Computed values

- Bi<sub>2</sub>InSbTe<sub>6</sub> [Cm]: PET-OMat-S+D3(BJ) (machine-learned potential) lowest optical phonon frequency at Γ (imaginary shown as negative) 33.93 cm-1
- ScAlO<sub>3</sub>(11-20) surface [R3c], 5.1 Å film: PBEsol calculated lowest direct bandgap 3.663 eV